Calculated properties

formula	case	theory	remark	result
clean (100) surface of TiN	reaction [C5H8N]* + Ru(tmm)(CO)3 → [C5H8N]Ru(tmm)(CO)2* + CO (Ru(tmm)(CO)3 = tricarbonyl(trimethylenemethane)ruthenium) at a full inhibitor layer of pentanenitrile (bound by BuCN → C5H8N* + ½ H2; 2.8 per nm²), A = 1.78 nm², P = 10 Pa	transition-state theory on r2SCAN+rVV10	not checked against measurements; its electronic state is in doubt; with estimated vibrations	log10(r_net / s⁻¹) per site at 150 °C, competing reactions neglected -14.4; log10(r_net / s⁻¹) per site at 250 °C, competing reactions neglected -12.1; log10(r_net / s⁻¹) per site at 350 °C, competing reactions neglected -10.5
bare W(110) surface	reaction C8H18O3P* + H2 → OctPO3H2 + H* at a full inhibitor layer of octylphosphonic acid (bound by OctPO3H2 → PC8H18O3* + ½ H2; 5.4 per nm²), A = 1.48 nm², P = 10 Pa	transition-state theory on r2SCAN+rVV10	this method missed its lab check on layers' densities and losses; the loss may only thin the layer	log10(r_net / s⁻¹) per site at 150 °C, competing reactions neglected -21.5; log10(r_net / s⁻¹) per site at 250 °C, competing reactions neglected -14.8; log10(r_net / s⁻¹) per site at 350 °C, competing reactions neglected -10.3; log10(r_net / s⁻¹) per site at 450 °C, competing reactions neglected -7.1
a-HfO2 slab with 6.7 surface OH per nm²	reaction O-H* + ZrCp(NMe2)3 → O-Zr(C5H5)(NMe2)2* + HNMe2 (ZrCp(NMe2)3 = (cyclopentadienyl)tris(dimethylamido)zirconium) at a full inhibitor layer of aniline (bound by aniline + OH* → C6H6N* + H2O; 4.2 per nm²), A = 1.19 nm², P = 10 Pa	transition-state theory on HSE06-D3(BJ)//r2SCAN+rVV10	not checked against measurements; a surface atom is drawn up, over an unknown barrier; from a constrained structure, not a true saddle; one patch of a glass that a learned potential made; with estimated vibrations	log10(r_net / s⁻¹) per site at 150 °C, competing reactions neglected -24.7; log10(r_net / s⁻¹) per site at 250 °C, competing reactions neglected -21.0; log10(r_net / s⁻¹) per site at 350 °C, competing reactions neglected -18.5
bare Ru(0001)	reaction Ru(tmm)(CO)3 → Ru(tmm)(CO)2* + CO* (Ru(tmm)(CO)3 = tricarbonyl(trimethylenemethane)ruthenium) at a full inhibitor layer of phenylphosphonic acid (bound by PhPO3H2 → PC6H6O3* + ½ H2; 1.9 per nm²), less one molecule per cell,, 1.57 nm² cell, gas at 10 Pa	transition-state theory on rev-vdW-DF2//r2SCAN+rVV10	not checked against measurements; from a constrained structure, not a true saddle; no saddle was found; the product can fall back, so it assumes a further step that takes 1 s; with estimated vibrations	log10(r_net / s⁻¹) per site at 150 °C, competing reactions neglected 0.6; log10(r_net / s⁻¹) per site at 250 °C, competing reactions neglected 0.5; log10(r_net / s⁻¹) per site at 350 °C, competing reactions neglected 0.4
a-SiO2 slab with 4.1 surface OH per nm²	reaction [C7H5O2]* + HfCl4 → Cl* + [C7H5O2]HfCl3 at a full inhibitor layer of benzoic acid (bound by PhCOOH + OH* → C7H5O2* + H2O; 3.4 per nm²), A = 1.45 nm², P = 10 Pa	transition-state theory on HSE06-D3(BJ)//r2SCAN+rVV10	not checked against measurements; an unconfirmed saddle; one patch of a glass that a learned potential made; the slab has a lower form; with estimated vibrations	log10(r_net / s⁻¹) per site at 150 °C, competing reactions neglected -3.8; log10(r_net / s⁻¹) per site at 250 °C, competing reactions neglected -3.3; log10(r_net / s⁻¹) per site at 350 °C, competing reactions neglected -2.9
bare Cu(110) surface	reaction MoCl5 → MoCl4* + Cl* at a full inhibitor layer of butanethiol (bound by BuSH → C4H9S* + ½ H2; 5.6 per nm²), less one molecule per cell,, A = 1.08 nm², P = 10 Pa	transition-state theory on optB88-vdW//r2SCAN+rVV10	not checked against measurements; from a constrained structure, not a true saddle; the adsorbed precursor is ionized, so this holds only at about one per cell; the inhibitors move aside, over an unknown barrier; the top may be a constrained point on the way into the layer; with estimated vibrations	log10(r_net / s⁻¹) per site at 250 °C, competing reactions neglected 4.1; log10(r_net / s⁻¹) per site at 400 °C, competing reactions neglected 3.8; log10(r_net / s⁻¹) per site at 550 °C, competing reactions neglected 0.9
disordered RuO2 layer on Ru(0001), with 3.8 OH per nm² (a model of ruthenium's native oxide)	reaction [C4H9S]* + MoCl5 → Cl* + [C4H9S]MoCl4 at a full inhibitor layer of butanethiol (bound by BuSH + OH* → C4H9S* + H2O; 3.8 per nm²), less one molecule per cell,, 1.57 nm² cell, gas at 10 Pa	transition-state theory on rev-vdW-DF2//r2SCAN+rVV10	not checked against measurements; from a constrained structure, not a true saddle; its electronic state is in doubt; one patch of a glass that a learned potential made; the adsorbed precursor is ionized, so this holds only at about one per cell; the reference layer relaxed to a lower form; with estimated vibrations	log10(r_net / s⁻¹) per site at 250 °C, competing reactions neglected 3.0; log10(r_net / s⁻¹) per site at 400 °C, competing reactions neglected 2.9; log10(r_net / s⁻¹) per site at 550 °C, competing reactions neglected 2.1
bare Mo(110) surface	reaction C4H10O3P* + H2 → BuPO3H2 + H* at a full inhibitor layer of butylphosphonic acid (bound by BuPO3H2 → PC4H10O3* + ½ H2; 5.9 per nm²), A = 1.54 nm², P = 10 Pa	transition-state theory on r2SCAN+rVV10	this method missed its lab check on layers' densities and losses; a higher saddle may lie on the way; a lower path may exist; other bonds change too; the loss may only thin the layer	log10(r_net / s⁻¹) per site at 150 °C, competing reactions neglected -10.1; log10(r_net / s⁻¹) per site at 250 °C, competing reactions neglected -7.6; log10(r_net / s⁻¹) per site at 350 °C, competing reactions neglected -5.9; log10(r_net / s⁻¹) per site at 450 °C, competing reactions neglected -4.7
a-TiO2 slab with 4.1 surface OH per nm²	reaction O-H* + TiCl4 → O-TiCl3* + HCl at a full inhibitor layer of acetylacetone (enol) (bound by Hacac + OH* → C5H7O2* + H2O; 2.0 per nm²), less one molecule per cell,, A = 1.46 nm², P = 10 Pa	transition-state theory on rev-vdW-DF2//r2SCAN+rVV10	not checked against measurements; one patch of a glass that a learned potential made; with estimated vibrations	log10(r_net / s⁻¹) per site at 150 °C, competing reactions neglected 2.7; log10(r_net / s⁻¹) per site at 250 °C, competing reactions neglected 2.2; log10(r_net / s⁻¹) per site at 350 °C, competing reactions neglected 1.8
amorphous Al2O3 with 7.2 OH per nm²	reaction O-H* + MoO2Cl2 → O-MoO2Cl* + HCl at a full inhibitor layer of trimethoxy(phenyl)silane (bound by SiPh(OMe)3 + H* → SiC8H11O2* + CH4O; 1.8 per nm²), 1.11 nm² cell, gas at 10 Pa	transition-state theory on optB88-vdW//r2SCAN+rVV10	not checked against measurements; one patch of a glass that a learned potential made; the slab has a lower form; with estimated vibrations	log10(r_net / s⁻¹) per site at 250 °C, competing reactions neglected -2.3; log10(r_net / s⁻¹) per site at 400 °C, competing reactions neglected -2.1; log10(r_net / s⁻¹) per site at 550 °C, competing reactions neglected -1.9
Si(100)-(2×1), with one H on each dimer atom	reaction Si-H* + MoO2Cl2 → Si-(MoO2Cl2·H)*, 1.18 nm² cell, gas at 10 Pa	transition-state theory on r2SCAN+rVV10	this method missed its lab check on sticking probabilities; a lower, reacted state exists; the product can fall back, so it assumes a further step that takes 1 s; with estimated vibrations	log10(r_net / s⁻¹) per site at 150 °C, competing reactions neglected -6.8; log10(r_net / s⁻¹) per site at 250 °C, competing reactions neglected -8.1; log10(r_net / s⁻¹) per site at 350 °C, competing reactions neglected -9.0; log10(r_net / s⁻¹) per site at 450 °C, competing reactions neglected -9.6
bare cubic-phase TaN(100) with a distortion	reaction [C2H6N]* + HfCl4 → Cl* + [C2H6N]HfCl3 at a full inhibitor layer of bis(dimethylamino)dimethylsilane (bound by SiMe2(NMe2)2 → SiC4H12N* + C2H6N*; 1.3 per nm²), A = 1.54 nm², P = 10 Pa	transition-state theory on optB88-vdW//r2SCAN+rVV10	not checked against measurements; from a constrained structure, not a true saddle; in the adsorbed product the ligand only bridges to the surface; its electronic state is in doubt; the ideal slab's distortion is peculiar to this cell; the true top may be higher; with estimated vibrations	log10(r_net / s⁻¹) per site at 150 °C, competing reactions neglected -3.4; log10(r_net / s⁻¹) per site at 250 °C, competing reactions neglected -0.7; log10(r_net / s⁻¹) per site at 350 °C, competing reactions neglected -0.5